Computed values

* amorphous SiO$_2$ with 4.1 OH per 100 Å² of surface, (cyclopentadienyl)tris(dimethylamido)hafnium adsorbed on a full inhibitor layer of butyltrihydroxysilane (bound by Si(nBu)(OH)3 + H* → SiC4H11O2* + H2O; 2.8 per nm²), 1.45 nm² slab cell, gas phase at 10 Pa: transition-state theory on r²SCAN+rVV10 (remark: not checked against measurements; one patch of a glass that a learned potential made; the slab has a lower form; with estimated vibrations) lg θ$_{eq}$ for molecular adsorption at 250 °C, with no reactions considered -6.5
* a-Si$_3$N$_4$ with an areal density of 4.3 per nm² for NH$_2$ and 4.3 per nm² for NH, tricarbonyl(trimethylenemethane)ruthenium adsorbed on a full inhibitor layer of trichloro(propyl)silane (bound by Si(nPr)Cl3 + H* → SiC3H7Cl2* + HCl; 2.6 per nm²), 1.16 nm² slab cell, gas phase at 10 Pa: transition-state theory on ωB97M-V//r²SCAN+rVV10 (remark: not checked against measurements; one patch of a glass that a learned potential made; the slab has a lower form; with estimated vibrations) lg θ$_{eq}$ for molecular adsorption at 250 °C, with no reactions considered -7.8
* amorphous Al$_2$O$_3$ with 7.2 OH per 100 Å² of surface, trimethylaluminium adsorbed, 1.11 nm² slab cell, gas phase at 10 Pa: transition-state theory on optB88-vdW//r²SCAN+rVV10 (remark: not checked against measurements; includes a surface proton's move; one patch of a glass that a learned potential made; the slab has a lower form) lg θ$_{eq}$ for molecular adsorption at 250 °C, with no reactions considered 0.0
* AlN(0001), with NH2 on three in four of the top Al atoms and NH3 on the rest, aniline adsorbed, 1.00 nm² cell, gas at 10 Pa: transition-state theory on r²SCAN+rVV10 (remark: not checked against measurements; the polar slab has an unscreened field) lg θ$_{eq}$ for molecular adsorption at 250 °C, with no reactions considered -7.0
* amorphous HfO$_2$ with 6.7 OH per 100 Å² of surface, methoxo(methyl)bis(methylcyclopentadienyl)hafnium adsorbed on a full inhibitor layer of butanethiol (bound by BuSH + OH* → C4H9S* + H2O; 3.3 per nm²), 1.19 nm² slab cell, gas phase at 10 Pa: transition-state theory on r²SCAN+rVV10 (remark: not checked against measurements; one patch of a glass that a learned potential made; with estimated vibrations) lg θ$_{eq}$ for molecular adsorption at 250 °C, with no reactions considered -5.7
* clean (0001) surface of ruthenium, (ethylcyclopentadienyl)(pyrrolyl)ruthenium adsorbed on a full inhibitor layer of butanethiol (bound by BuSH → C4H9S* + ½ H2; 5.7 per nm²), less one molecule per cell,, 1.57 nm² slab cell, gas phase at 10 Pa: transition-state theory on r²SCAN+rVV10 (remark: not checked against measurements; with estimated vibrations) lg θ$_{eq}$ for molecular adsorption at 250 °C, with no reactions considered -8.7
* bare (100) face of TiN, MoO2Cl2 adsorbed on a full inhibitor layer of bis(dimethylamino)dimethylsilane (bound by SiMe2(NMe2)2 → SiC4H12N* + C2H6N*; 1.1 per nm²), less one molecule per cell,, 1.78 nm² slab cell, gas phase at 10 Pa: transition-state theory on rev-vdW-DF2//r²SCAN+rVV10 (remark: not checked against measurements; its electronic state is in doubt; with estimated vibrations) lg θ$_{eq}$ for molecular adsorption at 400 °C, with no reactions considered 0.0
* clean (111) surface of platinum, dichlorobis(cyclopentadienyl)hafnium adsorbed, 1.07 nm² slab cell, gas phase at 10 Pa: transition-state theory on optB88-vdW//r²SCAN+rVV10 (remark: not checked against measurements; a lower, reacted state exists; its electronic state is in doubt) lg θ$_{eq}$ for molecular adsorption at 250 °C, with no reactions considered -2.1
* clean (110) surface of molybdenum, Mo(CO)6 adsorbed on a full inhibitor layer of butylphosphonic acid (bound by BuPO3H2 → PC4H10O3* + ½ H2; 5.9 per nm²), 1.54 nm² slab cell, gas phase at 10 Pa: transition-state theory on optB88-vdW//r²SCAN+rVV10 (remark: not checked against measurements; its electronic state is in doubt; with estimated vibrations) lg θ$_{eq}$ for molecular adsorption at 250 °C, with no reactions considered -8.9
* clean (110) surface of tungsten, (cyclopentadienyl)trimethoxohafnium adsorbed on a full inhibitor layer of acetic acid (bound by AcOH → C2H3O2* + ½ H2; 7.4 per nm²), 1.48 nm² slab cell, gas phase at 10 Pa: transition-state theory on rev-vdW-DF2//r²SCAN+rVV10 (remark: not checked against measurements; with estimated vibrations) lg θ$_{eq}$ for molecular adsorption at 250 °C, with no reactions considered -10.8
* clean (0001) surface of cobalt, tetrakis(dimethylamido)hafnium adsorbed on a full inhibitor layer of ethanol (bound by EtOH → C2H5O* + ½ H2; 5.4 per nm²), less one molecule per cell,, 1.47 nm² slab cell, gas phase at 10 Pa: transition-state theory on rev-vdW-DF2//r²SCAN+rVV10 (remark: not checked against measurements; the reference layer relaxed to a lower form; with estimated vibrations) lg θ$_{eq}$ for molecular adsorption at 250 °C, with no reactions considered -10.8
* bare cubic TaN(100), distorted, MoF6 adsorbed, 1.54 nm² slab cell, gas phase at 10 Pa: transition-state theory on optB88-vdW//r²SCAN+rVV10 (remark: not checked against measurements; a structure isn't fully relaxed; its electronic state is in doubt; the ideal slab's distortion is peculiar to this cell) lg θ$_{eq}$ for molecular adsorption at 250 °C, with no reactions considered 0.0
* a-Si$_2$N$_2$O with NH$_2$, OH and NH surface densities of 1.7, 3.4 and 3.4 nm⁻², MoO2Cl2 adsorbed on a full inhibitor layer of (dimethylamino)trimethylsilane (bound by SiMe3(NMe2) + H* → SiC3H9* + C2H7N; 2.5 per nm²), less one molecule per cell,, 1.18 nm² slab cell, gas phase at 10 Pa: transition-state theory on r²SCAN+rVV10 (remark: not checked against measurements; one patch of a glass that a learned potential made; the slab has a lower form; with estimated vibrations) lg θ$_{eq}$ for molecular adsorption at 400 °C, with no reactions considered -6.2
* clean (111) surface of copper, pivalic acid adsorbed, 0.88 nm² slab cell, gas phase at 10 Pa: transition-state theory on r²SCAN+rVV10 lg θ$_{eq}$ for molecular adsorption at 250 °C, with no reactions considered -5.3
* bare C54-TiSi2(001), HfCl4 adsorbed on a full inhibitor layer of bis(dimethylamino)dimethylsilane (bound by SiMe2(NMe2)2 → SiC4H12N* + C2H6N*; 1.3 per nm²), less one molecule per cell,, 1.57 nm² cell, gas at 10 Pa: transition-state theory on r²SCAN+rVV10 (remark: not checked against measurements; the slab has a lower form; with estimated vibrations) lg θ$_{eq}$ for molecular adsorption at 250 °C, with no reactions considered 0.0
* hydroxylated monoclinic ZrO$_2$($\bar{1}$11) facet bearing 4.5 bridging OH groups per square nanometer, dichlorobis(cyclopentadienyl)hafnium adsorbed, 1.33 nm² slab cell, gas phase at 10 Pa: transition-state theory on optB88-vdW//r²SCAN+rVV10 (remark: not checked against measurements; includes a rearrangement of the surface) lg θ$_{eq}$ for molecular adsorption at 250 °C, with no reactions considered -0.1
* amorphous TiO2 with 4.1 OH per nm², butanethiol adsorbed, 1.46 nm² cell, gas at 10 Pa: transition-state theory on optB88-vdW//r²SCAN+rVV10 (remark: not checked against measurements; one patch of a glass that a learned potential made) lg θ$_{eq}$ for molecular adsorption at 250 °C, with no reactions considered -2.5